At the PBEsol level, K2Se4TiZn in I-42m shows a net magnetic moment μ of 0.00 μB/atom.

At the r²SCAN+D4 level, AsClO in P2_12_12_1 shows a net magnetic moment μ of 0.00 μB/atom.

At the r2SCAN level, ZrCoSb in P-62m shows a net magnetic moment μ of 0.00 μB/atom.

At the r²SCAN+rVV10 level, CsGaTe2 in I4/mcm shows a net magnetic moment μ of 0.00 μB/atom.

At the r2SCAN level, MgAl2Ta2O9 in Cc shows a net magnetic moment μ of 0.00 μB/atom.

According to r2SCAN, AlAs3CdSi in Cc has a net magnetic moment μ of 0.00 μB/atom.

At the HSE06 level, Al4As12Li4Mg12Si in I23 shows a net magnetic moment μ of 0.00 μB/atom.

According to r2SCAN, NOTiV in P4/mmm has a net magnetic moment μ of 0.00 μB/atom.

According to r²SCAN+U, Cr5Ho13O42Sb6 in P-1 (remark: 4f moments left out; the magnetic order is undecided) has a net magnetic moment μ of 0.23 μB/atom.

According to r2SCAN, MgTe2Zn in I-42d has a net magnetic moment μ of 0.00 μB/atom.

According to vdW-DF3-opt2, CaN2 in R-3m has a net magnetic moment μ of 0.00 μB/atom.

According to r²SCAN+rVV10, Pt3S4 in Cmmm has a net magnetic moment μ of 0.00 μB/atom.

At the r2SCAN level, CaCu2Ga8 in I4/mmm shows a net magnetic moment μ of 0.00 μB/atom.

At the r²SCAN+rVV10 level, AsNaS2Sc2 in R-3m shows a net magnetic moment μ of 0.00 μB/atom.

According to r2SCAN, AlTb3 in P6_3/mmc (remark: 4f moments left out; the magnetic order is undecided) has a net magnetic moment μ of 0.17 μB/atom.

At the r2SCAN level, iron pyrite (FeS2) shows a net magnetic moment μ of 0.00 μB/atom.

At the r2SCAN level, Be2Ni3Si in P-3m1 shows a net magnetic moment μ of 0.00 μB/atom.

At the r2SCAN level, AgSe2Tm in P-3m1 (remark: 4f moments left out) shows a net magnetic moment μ of 0.00 μB/atom.

According to r2SCAN, RuSb2Te in P2_1/c has a net magnetic moment μ of 0.00 μB/atom.

At the r2SCAN level, Bi2Cs4Mg in Pbca shows a net magnetic moment μ of 0.00 μB/atom.

At the HSE06+D3 level, BiCdO2Br in Pnma shows a net magnetic moment μ of 0.00 μB/atom.

According to r2SCAN, H4Li4Pd in I4/m has a net magnetic moment μ of 0.00 μB/atom.

At the r2SCAN level, BaMgSn in P4/nmm shows a net magnetic moment μ of 0.00 μB/atom.

At the r2SCAN level, AlCu6Zn6 in Fmm2 shows a net magnetic moment μ of 0.00 μB/atom.

At the r²SCAN+rVV10 level, Li2MgGeTe4 in I-4 shows a net magnetic moment μ of 0.00 μB/atom.

According to r²SCAN+U, Fe2MgO4 in Fd-3m has a net magnetic moment μ of 0.00 μB/atom. Experiment gives Fe2MgO4 (Fd-3m) a saturation moment per atom of 0.157 μB (spinel).

According to HSE06, MgPa2O6 in P-3m1 has a net magnetic moment μ of 0.00 μB/atom.

According to r2SCAN, Zn2Be11S12 in C2/c has a net magnetic moment μ of 0.00 μB/atom.

According to r²SCAN+U, CrO4V in Pmn2_1 has a net magnetic moment μ of 0.50 μB/atom.

At the r²SCAN+rVV10 level, LiVS2 in P31m (remark: the magnetic order is undecided) shows a net magnetic moment μ of 0.17 μB/atom.

According to r²SCAN+U, ZrWO5 in Pmmn has a net magnetic moment μ of 0.00 μB/atom.

At the r²SCAN+rVV10 level, AlReSi in I4mm shows a net magnetic moment μ of 0.00 μB/atom.